Calculated properties

Compound; Symmetry; Case; Theory; Remark; Result
Pca2₁ HfO2 with Sr on 3.12% and Mo on 3.12% of the cation sites; -; σ = 0, Hf30SrMoO64 SQS (one configuration), homogeneous P reversal through P4_2/nmc; HSE06 on r2SCAN+rVV10 geometries; -; calculated band gap (at the transition state) 3.47 eV
Al(CH3CH(CH2)CH3)2(ads) → Al(CH3CH(CH2)CH3)(ads) + CH3CH(CH2)CH3(ads) on NiAl(100), Al termination; -; -; harmonic transition-state theory on r2SCAN+rVV10//rev-vdW-DF2; "the same calculation in rev-vdW-DF2 missed its lab check on barriers; the saddle has no imaginary mode on a rigid slab; the barrier may be too low, as DFT didn't follow the whole path"; "log10 of the forward rate constant in s⁻¹ (200 °C) 10.3; log10 of the forward rate constant in s⁻¹ (300 °C) 10.7; log10 of the forward rate constant in s⁻¹ (400 °C) 11.0; log10 of the backward rate constant in s⁻¹ (300 °C, per site at unit coverages) 3.3"
amorphous InGaZnO4; -; "O atom (bonded to 2 In and 1 Ga; 2.80 Å from the defect) at interstitial H (charge -1; as H on metal; nearest metals Zn at 1.6 Å, In at 1.9 Å, Zn at 2.5 Å, Ga at 3.5 Å and Ga at 3.5 Å)"; LAK on r2SCAN geometries; "such values missed their lab check; a learned potential made the glass; usually not the lowest form at this charge"; quadrupole coupling C_Q of ¹⁷O 5.68 MHz
post-reactive complex for Zr(CH3)2F2 + Al(CH3)3 → Zr(CH3)3F + Al(CH3)2F (ligand exchange, gas phase); -; S = 0; ωB97X-D3(BJ); -; "entropy at 298 K and 1 bar relative to the separated reactants -177.1 J/(mol K); F-Al distance (additional bond between the two reactants) 1.81 Å; F-Al Mayer bond order (additional bond between the two reactants) 0.59; total Hirshfeld charge on the first reactant's atoms 0.03 e"
reaction RuCp2* → Ru(cyclo[CCHCHCHCH])(Cp)* + H* on Ru(0001) precovered with 7.5 NH per nm²; -; in-plane cell area 1.59 nm²; optB88-vdW//rev-vdW-DF2; "the same calculation in rev-vdW-DF2 missed its lab check on clean surfaces' barriers; the layer has a lower arrangement that the search missed; any barrier to entering the layer is left out"; energy of the transition state relative to the gas-phase reactant -0.29 eV
α-gallium(III) oxide; -; N incorporated on the O sublattice (N_O), charge state +5, off-site N (interstitial–vacancy-like), free-carrier scattering neglected, directionally averaged; r2SCAN + T-matrix and Boltzmann transport; "this method missed its lab check on dopants that give free carriers; the defect's scattering is probably a little low"; "threshold defect concentration (lowering the lattice thermal conductivity at 300 K by 10%) 1.4e+19 cm⁻³; threshold defect concentration (lowering the lattice thermal conductivity at 300 K by 50%) 2.3e+20 cm⁻³"
monoclinic hafnia; -; complex of La incorporated on the Hf sublattice and Ta incorporated on the Hf sublattice (La_Hf–Ta_Hf), charge -1, spin 1/2, about C1 symmetry, nucleus: Hf with 7 O at 2.04 to 2.24 Å, 3.5 Å from the atom with the most spin; DD-PBE0 on HSE06 geometries; -; net spin on the atom (in its Voronoi cell) 0.003 electrons
cubic indium(III) phosphide (InP); F-43m; Ge_In at the In core of the perfect 60° dislocation, Burgers vector 1/2⟨110⟩, line along ⟨110⟩, glide plane (111), core structure: glide set, with a 5/7 ring and a single period, one defect per 16.7 Å of line; r2SCAN; "this method missed its lab check in Si; includes the potential of a charged line, which depends on the cell"; binding energy to the dislocation (positive if they attract, charge +1) 0.50 eV
amorphous gallium-zinc oxide (5:1 Ga:Zn); -; "O atom (neighbours Ga at 1.84 Å (which has 4 O), Ga at 1.87 Å (4 O), Ga at 1.97 Å (5 O); 3.14 Å from the defect) at an O vacancy (charge +2; the missing O was bonded to 3 Ga; nearest metals Ga at 1.5 Å, Ga at 2.0 Å, Ga at 2.8 Å, Ga at 3.0 Å and Ga at 3.4 Å)"; r2SCAN with a full core hole; "such values missed their lab check; a learned potential made the glass"; "shift of the onset of the O K-edge absorption (relative to the same atom without the defect) -0.49 eV; shift of the centroid of the O K-edge absorption (relative to the same atom without the defect) 0.26 eV"
amorphous indium-gallium oxide (1:5 In:Ga); -; "17 non-hydroxyl O atoms (those within 4 Å of the defect) at interstitial H (charge +1; as a hydroxyl; nearest metals Ga at 2.3 Å, Ga at 2.6 Å, Ga at 2.8 Å, Ga at 2.8 Å and Ga at 2.8 Å)"; r2SCAN; "not checked against measurements; a learned potential made the glass; without the cell's charged background, about 0.2 eV higher per unit of positive charge"; mean initial-state O 1s binding-energy shift (relative to the same atoms without the defect) 0.17 eV
interstitially incorporated H in amorphous In–Ga–Sn–Zn–O (atomic ratio In:Ga:Sn:Zn = 2:1:1:2); -; simulation cell of 145 atoms, sample ID 2; r2SCAN + transition-state theory; "a learned potential made the glass; not checked against measurements"; "ratio of the proton's diffusivity to the deuteron's (at 100 °C) 2.7; ratio of the proton's diffusivity to the deuteron's (at 200 °C) 2.2; ratio of the proton's diffusivity to the deuteron's (at 300 °C) 1.9; ratio of the proton's diffusivity to the deuteron's (at 400 °C) 1.8"
transition state for the oxidative addition reaction RhCl3 + CH3CH2I → Rh(C2H5)Cl3I in the gas phase; -; via the spin-triplet route; ωB97X-D3(BJ); -; "C-I distance (breaking bond) 2.70 Å; C-I Mayer bond order (breaking bond) 0.39; Rh-C distance (forming bond) 2.39 Å; Rh-C Mayer bond order (forming bond) 0.50; Rh-I distance (forming bond) 2.54 Å; Rh-I Mayer bond order (forming bond) 0.86"